ZnAg2CaF8 [P-1] was studied in DFT (r2SCAN), where its √⟨u_a²⟩ of Ag at 298 K equals 0.107 Å, its root-mean-square displacement of silver atoms along b at 298 K equals 0.107 Å, its u_rms,∥c(Ag, 298 K) equals 0.097 Å, its √⟨u_a²⟩ of Ca at 298 K equals 0.137 Å, its root-mean-square displacement of calcium atoms along b at 298 K equals 0.129 Å and its u_rms,∥c(Ca, 298 K) equals 0.096 Å.

Within r2SCAN+U, α-NaMnO2 [C2/m] is found to have a √⟨u_a²⟩ of O at 298 K of 0.089 Å, a root-mean-square displacement of oxygen atoms along b at 298 K of 0.066 Å and a u_rms,∥c(O, 298 K) of 0.087 Å.

Within DFT (r2SCAN), SrSe2O5 (strontium diselenite) [P-1] is found to have a √⟨u_a²⟩ of Sr at 298 K of 0.095 Å, a root-mean-square displacement of strontium atoms along b at 298 K of 0.101 Å, a u_rms,∥c(Sr, 298 K) of 0.102 Å, a √⟨u_a²⟩ of Se at 298 K of 0.102 Å, a root-mean-square displacement of selenium atoms along b at 298 K of 0.105 Å and a u_rms,∥c(Se, 298 K) of 0.103 Å.

Within DFT (r2SCAN), RuY2O6 [P2_1/c] is found to have a √⟨u_a²⟩ of Y at 298 K of 0.083 Å, a root-mean-square displacement of yttrium atoms along b at 298 K of 0.072 Å, a u_rms,∥c(Y, 298 K) of 0.085 Å, a √⟨u_a²⟩ of Ru at 298 K of 0.069 Å, a root-mean-square displacement of ruthenium atoms along b at 298 K of 0.072 Å and a u_rms,∥c(Ru, 298 K) of 0.072 Å.

Within DFT (r2SCAN), NiSb2 [Pnnm] is found to have a √⟨u_a²⟩ of Ni at 298 K of 0.079 Å, a root-mean-square displacement of nickel atoms along b at 298 K of 0.072 Å, a u_rms,∥c(Ni, 298 K) of 0.078 Å, a √⟨u_a²⟩ of Sb at 298 K of 0.082 Å, a root-mean-square displacement of antimony atoms along b at 298 K of 0.078 Å and a u_rms,∥c(Sb, 298 K) of 0.082 Å.

Sn2BaS3 [P2_1/m] was studied in r2SCAN+rVV10, where its √⟨u_a²⟩ of Ba at 298 K equals 0.108 Å, its root-mean-square displacement of barium atoms along b at 298 K equals 0.106 Å, its u_rms,∥c(Ba, 298 K) equals 0.124 Å, its √⟨u_a²⟩ of Sn at 298 K equals 0.111 Å, its root-mean-square displacement of tin atoms along b at 298 K equals 0.129 Å and its u_rms,∥c(Sn, 298 K) equals 0.119 Å.

Li2SO4·H2O [P21] was studied in DFT (r2SCAN), where its √⟨u_a²⟩ of Li at 298 K equals 0.132 Å, its root-mean-square displacement of lithium atoms along b at 298 K equals 0.130 Å, its u_rms,∥c(Li, 298 K) equals 0.126 Å, its √⟨u_a²⟩ of H at 298 K equals 0.193 Å, its root-mean-square displacement of hydrogen atoms along b at 298 K equals 0.251 Å and its u_rms,∥c(H, 298 K) equals 0.223 Å.

Cs3B6H12S4Br [P6_3mc] was studied in DFT (r2SCAN), where its u_rms,∥c(S, 298 K) equals 0.144 Å, its √⟨u_⊥c²⟩ of S at 298 K equals 0.148 Å, its u_rms,∥c(Br, 298 K) equals 0.161 Å and its √⟨u_⊥c²⟩ of Br at 298 K equals 0.174 Å.

LiH2PO3 (lithium dihydrogen phosphite) [Pna2_1] was studied in DFT (r2SCAN), where its √⟨u_a²⟩ of P at 298 K equals 0.112 Å, its root-mean-square displacement of phosphorus atoms along b at 298 K equals 0.116 Å, its u_rms,∥c(P, 298 K) equals 0.119 Å, its √⟨u_a²⟩ of O at 298 K equals 0.132 Å, its root-mean-square displacement of oxygen atoms along b at 298 K equals 0.145 Å and its u_rms,∥c(O, 298 K) equals 0.139 Å.

Within r2SCAN+U, O3-type sodium chromite is found to have a u_rms,∥c(Na, 298 K) of 0.080 Å, a √⟨u_⊥c²⟩ of Na at 298 K of 0.087 Å, a u_rms,∥c(Cr, 298 K) of 0.059 Å, a √⟨u_⊥c²⟩ of Cr at 298 K of 0.053 Å, a u_rms,∥c(O, 298 K) of 0.067 Å and a √⟨u_⊥c²⟩ of O at 298 K of 0.064 Å.

Within r2SCAN+rVV10, AuYSe2 [Pmn2_1] is found to have a √⟨u_a²⟩ of Se at 298 K of 0.117 Å, a root-mean-square displacement of selenium atoms along b at 298 K of 0.111 Å and a u_rms,∥c(Se, 298 K) of 0.116 Å.

Within DFT (r2SCAN), AlInCu2Se4 [I-4] is found to have a u_rms,∥c(Cu, 298 K) of 0.132 Å, a √⟨u_⊥c²⟩ of Cu at 298 K of 0.136 Å, a u_rms,∥c(In, 298 K) of 0.106 Å, a √⟨u_⊥c²⟩ of In at 298 K of 0.109 Å, a u_rms,∥c(Al, 298 K) of 0.098 Å and a √⟨u_⊥c²⟩ of Al at 298 K of 0.101 Å.